DFT results

alpha-Al2O3 (R-3c), Nb on Al's site / HSE06 / distance between Nb and its nearest neighbor O in the -1 charge state: 2.10 Å / magnitude of the Nb displacement from its lattice site for defect charge -1: 0.02 Å
Nb on Mo's site beside O on S's site in free-standing monolayer 2H-MoS2 / HSE06 (remark: such sites, shapes and spins missed their lab check) / shortest Nb–O interatomic distance at charge +1: 2.02 Å / Bader charge of the Nb atom in charge state +1: 1.88 e / shortest O–Nb interatomic distance at charge +1: 2.02 Å / Bader charge of the O atom in charge state +1: -1.11 e / net magnetic moment from spin at q = 0: 1 μB / shortest Nb–O interatomic distance at charge 0: 2.01 Å
hafnon (hafnium silicate), point defect Nb_Hf / r²SCAN / distance between Nb and its nearest neighbor O in the 0 charge state: 2.13 Å / magnitude of the Nb displacement from its lattice site for defect charge 0: 0.00 Å / distance between Nb and its nearest neighbor O in the -1 charge state: 2.13 Å / magnitude of the Nb displacement from its lattice site for defect charge -1: 0.17 Å
romarchite (tin monoxide), point defect Nb_Sn / DD-RSH-CAM / distance between Nb and its nearest neighbor O in the +2 charge state: 1.94 Å / magnitude of the Nb displacement from its lattice site for defect charge +2: 0.33 Å / distance between Nb and its nearest neighbor O in the +1 charge state: 1.95 Å / magnitude of the Nb displacement from its lattice site for defect charge +1: 0.43 Å
m-hafnia, point defect Nb_Hf / r²SCAN / distance between Nb and its nearest neighbor O in the -1 charge state: 2.11 Å / magnitude of the Nb displacement from its lattice site for defect charge -1: 0.05 Å / distance between Nb and its nearest neighbor O in the -2 charge state: 2.11 Å / magnitude of the Nb displacement from its lattice site for defect charge -2: 0.15 Å